Calculated properties

PBE predicts that TiNb2MnP2 in Pmn21, No. 31 has a net spin moment of 0.33 μB/atom.
LDA gives the (100) surface of Co3NiCu2 in C2/m (6.2 Å film) a net spin moment of 0.90 μB/atom.